Compound & Symmetry & Case & Functional & Result \\
\hline
Mn4Ta2O9 & No. 165 & temp. 600 K & r2SCAN+U & median free path (heat carriers) 14 nm; median speed (heat carriers) 2.7 km/s; median lifetime (heat carriers) 3.4 ps \\
junitoite (CaZn2Si2O7·H2O) & - & - & DFT-r2SCAN & vibrational free energy (50 K) 111 meV/atom; vibrational free energy (100 K) 110 meV/atom; vibrational free energy (200 K) 103 meV/atom; vibrational free energy (298 K) 89 meV/atom; vibrational free energy (600 K) 16 meV/atom; vibrational free energy (1000 K) -131 meV/atom \\
MgSc2S4 & Fd-3m & holes & HSE06 + SOC & Seebeck coefficient at 900 K (doping 1e+18 per cm³) 738 μV/K; Seebeck coefficient at 900 K (doping 1e+19 per cm³) 539 μV/K; Seebeck coefficient at 900 K (doping 1e+20 per cm³) 344 μV/K; Seebeck coefficient at 900 K (doping 1e+21 per cm³) 163 μV/K \\
VOCl & No. 59 & - & r2SCAN+U+rVV10 & rms displacement at 298 K (V, a) 0.070 Å; rms displacement at 298 K (V, b) 0.066 Å; rms displacement at 298 K (V, c) 0.099 Å; rms displacement at 298 K (O, a) 0.079 Å; rms displacement at 298 K (O, b) 0.066 Å; rms displacement at 298 K (O, c) 0.108 Å \\
W(PO4)F & No. 15 & - & r2SCAN+U & mean on site force constant (W) 535 N/m; mean on site force constant (P) 1002 N/m; mean on site force constant (O) 366 N/m; mean on site force constant (F) 148 N/m \\
o-Ni4B3 & - & - & DFT-r2SCAN & mean on site force constant (Ni) 195 N/m; mean on site force constant (B) 190 N/m \\
SrTaO3 & No. 62 & temp. 600 K & DFT-r2SCAN & frequency below which heat is carried in 100 nm grains (50%) 146 cm-1; frequency below which heat is carried in 100 nm grains (90%) 411 cm-1 \\
pyrochlore Sm2Tc2O7 & - & - & DFT-r2SCAN & energy of formation -2.7 eV per atom \\
FeNi8 & I4/mmm & - & DFT-r2SCAN & rms displacement along one axis at 0 K (Fe) 0.039 Å; rms displacement along one axis at 0 K (Ni) 0.038 Å \\
La2Si2O7 & No. 1 & temp. 300 K & DFT-r2SCAN & median free path (heat carriers) 19 nm; median speed (heat carriers) 2.8 km/s; median lifetime (heat carriers) 5.4 ps \\
Ca2(C2O4)Cl2·2H2O & No. 12 & electrons in the conduction band & r2SCAN + SOC & Seebeck coefficient at 600 K (doping 1e+18 per cm³) -752 μV/K; Seebeck coefficient at 600 K (doping 1e+19 per cm³) -553 μV/K; Seebeck coefficient at 600 K (doping 1e+20 per cm³) -355 μV/K; Seebeck coefficient at 600 K (doping 1e+21 per cm³) -156 μV/K \\
BaZrN2 & P4/nmm & - & r2SCAN + SOC & undoped Seebeck coefficient with scattering by density of states (900 K) -749 μV/K \\
SrNb2V2O11 & No. 8 & hole-type charge carriers & HSE06 + SOC & Seebeck coefficient at 900 K (doping 1e+18 per cm³) 810 μV/K; Seebeck coefficient at 900 K (doping 1e+19 per cm³) 612 μV/K; Seebeck coefficient at 900 K (doping 1e+20 per cm³) 415 μV/K; Seebeck coefficient at 900 K (doping 1e+21 per cm³) 225 μV/K \\
γ-TiCu & P4/nmm & at 300 K & DFT-r2SCAN & median free path (heat carriers) 16 nm; median speed (heat carriers) 2.7 km/s; median lifetime (heat carriers) 5.7 ps \\
orthorhombic MgGeN2 & Pna21 & at 600 K & DFT-r2SCAN & median free path (heat carriers) 99 nm; median speed (heat carriers) 4.2 km/s; median lifetime (heat carriers) 21 ps \\
CsSiB3O7 & No. 33 & - & DFT-r2SCAN & strongest infrared line 1231 cm-1; strongest infrared line's intensity 2164 km/mol; total infrared intensity 9738 km/mol; highest polar longitudinal frequency 1548 cm-1 \\
gamma-Si3N4 & No. 227 & hole-type charge carriers & r2SCAN + SOC & highest power factor over relaxation time (300 K) 60 ×10¹⁰ W/(m K² s); highest power factor over relaxation time (600 K) 120 ×10¹⁰ W/(m K² s); highest power factor over relaxation time (900 K) 150 ×10¹⁰ W/(m K² s) \\
Sr2RhO4 & No. 142 & temp. 600 K & DFT-r2SCAN & cubic forces at classical thermal displacements percent of harmonic 25; four phonon percent of heat carrying phonons scattering 21; tunnelling percent of conductivity 28 \\
rock-salt LaTe & - & - & DFT-r2SCAN & superconducting temperature at other mu star (0.10) 0.94 K; superconducting temperature at other mu star (0.16) 0.25 K \\
Ge2TeSe & No. 160 & temp. 300 K & r2SCAN+rVV10 & frequency below which heat is carried in 100 nm grains (50%) 58 cm-1; frequency below which heat is carried in 100 nm grains (90%) 89 cm-1 \\
Cs2Au2TiTe4 & C222 & - & r2SCAN+rVV10 & energy above hull 0.0 meV/atom; cohesive energy 3.51 eV/atom; density 6.61 g/cm³; formation energy with spin-orbit coupling -0.823 eV/atom \\
BiMg2InO6 & No. 146 & temp. 300 K & DFT-r2SCAN & lattice thermal conductivity (a) 11 W/(m K); lattice thermal conductivity (b) 11 W/(m K); lattice thermal conductivity (c) 11 W/(m K) \\
Ba3Al2N4 & No. 15 & - & DFT-r2SCAN & mean on site force constant (Ba) 96 N/m; mean on site force constant (Al) 293 N/m; mean on site force constant (N) 169 N/m \\
Ga2Se2S & No. 9 & - & DFT-r2SCAN & refractive indices for light polarised (at θ = 74° from z and φ = 0° from x) 2.459; refractive indices for light polarised (along b) 2.514; refractive indices for light polarised (at θ = 16° from z and φ = 180° from x) 2.527 \\